{"formula": "Y8AuGe5", "sg": "I-4", "case": "Ga substituting for Ge (site 1 of 2), 1 in 10", "xc": "HSE06", "energy of substitution [eV]": 1.14}
{"formula": "Pb7S3Se4", "sg": "C2/m", "xc": "PBEsol", "remark": "doubtful: it relaxed to a cell whose proportions differ from the given one's by over 8%", "calculated ε(lowest unoccupied) − ε(highest occupied) [eV]": 0.170}
{"formula": "Rb3Tl2AgO2S", "sg": "P-4m2", "xc": "MACE-MPA-0 (machine-learned potential)", "E_form [eV/atom]": -0.74}
{"formula": "LaPd4Sn2", "sg": "P42/mnm", "case": "(001) surface, 4.2 Å film", "xc": "r²SCAN", "work function φ [eV]": 4.04}